Calculations on ScGe2SbTe5 in P3m1 with rev-vdW-DF2 yield an a of 4.214 Å, a unit-cell parameter c of 17.08 Å, a crystal density of 6.007 g/cc, an avg. NN distance r_NN of 2.930 Å, a min. Te–1NN distance of 2.885 Å and a longest Te–neighbour distance in the first coordination sphere of 3.265 Å.
Calculations on yttrium cobalt boride (YCo4B4) in P42/nmc with DFT (PBE) yield an a of 5.004 Å and a unit-cell parameter c of 6.974 Å. When it is measured, a = 5.028, c = 7.015 Å (298 K).